Computed values

## the gas-phase dissociation YCl2(NEtMe)⁺ (rearranged) → YCl(NEtMe)⁺ (rearranged) + Cl
ωB97M-V//ωB97X-D3(BJ) results
remark: not checked against measurements
0 K dissociation energy: 3.25 eV

## clean Cu(110) surface after uptake of 2.8 O atoms/nm², removal of one surface atom as Cu(g), 0.72 nm² supercell
rev-vdW-DF2//r²SCAN+rVV10 results
remark: not checked against measurements; a rebuilt layer, which a real surface needn't reach; an upper bound
removal energy of the most easily removed site found, with surface species providing any ligands: 3.70 eV